At the PBE0-D3(BJ)//ωB97X-D3(BJ) level, gas-phase I⁺ formation via e⁻ + LuI → Lu + I⁺ + 2e⁻ (remark: not checked against measurements; includes a large, rough spin-orbit shift; an atom's spin-orbit lowering may be too small) shows a thermodynamic threshold (T = 0 K) of 14.31 eV.